- CaSi7N10 (Pc): r2SCAN elastic stiffness C11 266 GPa, elastic stiffness C12 148 GPa, elastic stiffness C13 86.0 GPa, elastic stiffness C22 297 GPa, elastic stiffness C23 71.8 GPa, elastic stiffness C33 335 GPa
- orthorhombic KC₃O₃ (Fddd): r2SCAN high-frequency dielectric constant ε∞ 3.24, phonon contribution to the static permittivity 2.67, refractive index 1.80, birefringence 0.576, below-gap reflectance 0.082, electronic contribution to the polarizability 10.2 Å³ per formula unit
- cubic Ag₃(SO₄)F (P4̄3m), holes: r2SCAN with spin–orbit coupling (remark: The undoped crystal's own electrons and holes change the coefficient by 10 μV/K or more up to 10¹⁸ per cm³ at 900 K, and the second set's often at heavier doping and lower temperature too. Those values hang on the gap, and on giving electrons and holes the same relaxation time. r2SCAN usually makes a gap too narrow. HSE06 gives these bands a gap of 2.55 eV) thermoelectric power (TEP) at 600 K with doping of 1e+18 per cubic centimetre 774 μV K⁻¹, thermoelectric power (TEP) at 600 K with doping of 1e+19 per cubic centimetre 576 μV K⁻¹, thermoelectric power (TEP) at 600 K with doping of 1e+20 per cubic centimetre 380 μV K⁻¹, thermoelectric power (TEP) at 600 K with doping of 1e+21 per cubic centimetre 206 μV K⁻¹
- rhombohedral calcium indium tin sulfide CaIn₄SnS₈ (R3m): r2SCAN+rVV10 (remark: without LO-TO splitting) highest phonon wavenumber at q = 0 (without LO–TO splitting) 352 cm^-1
- orthorhombic mercury cadmium sulfide HgCd₂S₃ (Cmc2₁): r2SCAN+rVV10 mean on-site interatomic force constant (IFC) for Hg 70 N/m, mean on-site interatomic force constant (IFC) for Cd 97 N/m, mean on-site interatomic force constant (IFC) for S 124 N/m
- Mg2AlVO6 (R3): r2SCAN (remark: signs depend on the cell's orientation) ionic contribution to the electro-optic coefficient r33 16.3 pm/V, ionic contribution to the electro-optic coefficient r13 11.1 pm/V, ionic contribution to the electro-optic coefficient r51 5.30 pm/V, ionic contribution to the electro-optic coefficient r22 1.03 pm/V, ionic contribution to the electro-optic coefficient r11 1.25 pm/V, ionic contribution to the electro-optic coefficient r41 -1.09 pm/V
- β-TaON (P2₁/c): r2SCAN ε(0) 25.2
- Ba2GaSbS5 (Pnma): r2SCAN+rVV10 heat capacity per unit mass at constant volume and 298 K 0.333 J/g·K